Computed values

Q: What does r²SCAN+SOC give for Mn2Al2Ge (P-3m1)?
A: The D(E) averaged from about 0.2 eV below to about 0.2 eV above EF is 0.559 states/eV per atom, the maximum spin magnetic moment on a single atom is 2.763 μB and the max. abs. orbital moment on a single atom is 0.026 μB.

Q: What does HSE06+D3(BJ) give for TaReS3Te (P3m1)?
A: The stiffness matrix element C33 is 117.7 GPa, the stiffness matrix element C44 is 28.37 GPa and the ν_VRH is 0.229.

Task: estimate the DFT (r2SCAN) result for AgIrS2 (P-3m1).
Answer: V/N 17.5 Å3/atom

Q: What does MACE-MPA-0 (machine-learned potential) give for Au2Cu2SnSb (I4mm)?
A: The softest optical mode frequency at q = 0 (negative if unstable) is 28.42 cm^-1.

Task: estimate the HSE06+D3 result for C2HgN2S2 (C2/m).
Answer: minimum first-shell coordination distance d_min of Hg 2.412 Å and maximum first-shell Hg–neighbour separation r_max 2.785 Å

Task: estimate the DFT-PBEsol result for Sc2CrN3 (I4/mmm) (on the lattice of Sc2TiN3).
Answer: D(E) averaged from about 0.2 eV below to about 0.2 eV above EF 0.307 states/eV per atom, near-EF spin polarization 66.88 % and maximum spin magnetic moment on a single atom 2.322 μB

Task: estimate the DFT-PBEsol result for Pd5Au2Cu (I4/mmm) (remark: doubtful).
Answer: D(E) averaged from about 0.2 eV below to about 0.2 eV above EF 0.938 states/eV per atom

Task: estimate the PET-OMat-S (machine-learned potential) result for Ga6PAs4Sb (P3m1).
Answer: V/N 24.3 Å3/atom

Q: What does DFT (r2SCAN) give for MoSn2 (I4/mcm)?
A: The length of lattice vector a is 6.787 Å, the c lattice constant is 5.412 Å, the theoretical density is 8.882 g/cm3, the nearest-neighbor distance averaged over all atoms is 2.838 Å and the mean nearest-neighbour (NN) distance of tin for a coordination number of 15 is 3.289 Å.

Q: What does HSE06+D3 give for InAlCl6 (C2) (+0.5% biaxial strain in the (001) plane)?
A: The softest optical mode frequency at q = 0 (negative if unstable) is 83.94 cm^-1.

Q: What does DFT-PBEsol give for Nb3MoRu2 (P4/mmm)?
A: The V/N is 15.8 Å3/atom.

Task: estimate the EAM (force field) result for TiTaMoAl (F-43m).
Answer: softest optical mode frequency at q = 0 (negative if unstable) 135.5 cm^-1